Relaxed structures from a DFT study of the aqueous oxidation of the Si-Si bond of Si(SiH3)2F-SiH3 (a cluster model of silicon) by H2O2 with HF; 3 further explicit waters, its parts already together, multistep oxidation

They can include metastable forms and fragments. Learned potentials proposed many of the starting structures.

The reactants' complex (2 F, 18 H, 5 O and 4 Si atoms, singlet), relaxed in B3LYP-D4 in a continuum of water:
29
pbc="F F F"
F 1.726 3.783 0.437
Si 0.906 2.316 0.496
Si 0.382 2.051 2.768
Si -0.967 2.669 -0.876
Si 2.447 0.763 -0.349
O -0.627 -2.538 2.338
O 0.629 -1.94 1.955
F -0.242 0.136 0.624
O -1.433 -1.18 -1.014
O -1.221 -3.654 -0.128
O -0.337 -0.849 -3.339
H 0.829 3.239 3.55
H -1.084 1.906 2.968
H 1.056 0.858 3.342
H -0.93 1.785 -2.071
H -1.007 4.078 -1.359
H -2.23 2.403 -0.14
H 1.909 0.069 -1.549
H 3.714 1.436 -0.754
H 2.791 -0.263 0.67
H -0.879 -3.036 1.523
H -0.909 -0.591 -0.305
H 0.339 -1.105 1.496
H -1.355 -2.144 -0.738
H -0.994 -1.065 -1.925
H -2.017 -4.203 -0.22
H -0.499 -4.179 -0.512
H 0.624 -0.762 -3.221
H -0.62 0.02 -3.669

The products' complex (2 F, 18 H, 5 O and 4 Si atoms, singlet), relaxed in B3LYP-D4 in a continuum of water:
29
pbc="F F F"
F 1.139 0.534 -0.416
Si 0.969 -0.522 1.065
Si 1.693 1.222 2.466
Si 2.356 -2.065 -0.05
Si -1.792 -1.747 1.332
O 0.026 2.991 -0.727
O -0.711 -0.612 0.764
F 0.792 -1.557 2.473
O -1.967 1.418 -0.356
O 0.201 -0.171 -2.899
O -2.385 0.521 -2.677
H 1.972 2.511 1.774
H 2.943 0.819 3.173
H 0.67 1.489 3.517
H 1.766 -2.44 -1.368
H 2.603 -3.325 0.704
H 3.684 -1.452 -0.336
H -1.293 -3.118 1.078
H -3.035 -1.522 0.556
H -2.083 -1.563 2.771
H 0.547 0.067 -2.011
H -1.476 0.657 0.091
H 0.225 3.604 -0.002
H -1.258 2.149 -0.485
H -2.209 1.066 -1.31
H 0.403 -1.114 -2.996
H -2.966 -0.256 -2.667
H 0.651 2.243 -0.615
H -1.466 0.173 -2.848

The reactants' complex (2 F, 18 H, 5 O and 4 Si atoms, singlet), relaxed in B3LYP-D4 in a continuum of water:
29
pbc="F F F"
F -3.623 -1.727 -1.089
Si -2.336 -0.777 -0.606
Si -0.467 -1.726 -1.683
Si -2.273 -1.071 1.734
Si -2.884 1.393 -1.319
O -0.225 1.608 1.208
O -0.219 0.805 0.016
F 1.405 2.146 -1.6
O 3.322 0.73 -1.507
O 1.618 0.172 2.586
O 3.011 -0.992 0.48
H 0.437 -2.38 -0.701
H 0.31 -0.702 -2.427
H -0.923 -2.761 -2.652
H -0.889 -1.308 2.216
H -2.844 0.091 2.461
H -3.092 -2.269 2.068
H -4.25 1.397 -1.914
H -1.934 1.871 -2.356
H -2.879 2.349 -0.183
H 0.451 1.142 1.768
H 0.341 1.332 -0.608
H 2.264 1.545 -1.561
H 4.133 1.231 -1.327
H 3.214 0.084 -0.744
H 1.16 -0.494 3.126
H 2.197 0.646 3.205
H 2.465 -1.735 0.176
H 2.51 -0.6 1.233

The products' complex (2 F, 18 H, 5 O and 4 Si atoms, singlet), relaxed in B3LYP-D4 in a continuum of water:
29
pbc="F F F"
F -0.311 1.817 2.891
Si 0.155 1.267 1.396
Si -0.155 3.141 0.01
Si 2.319 0.431 1.773
Si -2.618 -0.025 1.251
O -0.958 0.058 1.132
O 0.943 0.565 -1.095
F -1.609 -2.725 -1.744
O -1.38 -0.067 -2.481
O -0.08 -2.441 0.091
O 2.297 -1.926 -1.153
H -0.985 2.805 -1.173
H -0.836 4.231 0.762
H 1.164 3.652 -0.444
H 2.736 0.747 3.165
H 2.355 -1.042 1.593
H 3.283 1.06 0.836
H -3.204 1.226 0.712
H -3.056 -1.192 0.459
H -3.01 -0.192 2.669
H 3.12 -2.048 -0.653
H 1.475 -0.255 -1.161
H -0.956 -2.623 -0.95
H -1.587 -0.999 -2.262
H -2.17 0.435 -2.229
H -0.301 -1.573 0.493
H 0.815 -2.318 -0.313
H 2.447 -2.36 -2.008
H 0.105 0.35 -1.567

An intermediate (2 F, 18 H, 5 O and 4 Si atoms, singlet), relaxed in B3LYP-D4 in a continuum of water:
29
pbc="F F F"
F -1.79 2.796 0.809
Si -0.533 1.601 0.619
Si 1.238 3.117 0.934
Si -1.324 0.309 2.418
Si -1.261 1.057 -1.555
O 0.95 0.116 0.308
O 1.951 0.127 1.355
F 2.321 0.12 -1.689
O 0.296 -2.333 -0.111
O 1.58 -2.466 -2.327
O -2.261 -2.511 -0.427
H 1.643 3.217 2.364
H 0.796 4.479 0.521
H 2.446 2.779 0.137
H -2.576 -0.394 2.017
H -1.651 1.164 3.592
H -0.363 -0.736 2.87
H -1.031 2.218 -2.46
H -0.616 -0.131 -2.169
H -2.729 0.809 -1.518
H 1.745 0.16 -0.846
H 1.556 -0.445 2.04
H 1.976 -1.569 -2.268
H 0.521 -1.359 0.122
H -0.713 -2.394 -0.259
H 2.33 -3.081 -2.325
H 0.775 -2.495 -1.005
H -2.552 -2.255 -1.317
H -2.724 -1.902 0.172
